DFT results

B1 magnesium oxide, substitutional Au on the Mg site, charge +1, spin 1, about Oh symmetry, nucleus: Mg with 6 O at 2.07 to 2.14 Å, 3.02 Å from the atom with the most spin, mean of 12 alike; DD-PBE0 on HSE06 geometries (remark: the isotropic part lacks core polarization); ²⁵Mg Fermi contact term a<sub>iso</sub> 0.48 MHz; axial component b of the ²⁵Mg hyperfine tensor (A<sub>∥</sub> = A<sub>iso</sub> + 2b) -0.09 MHz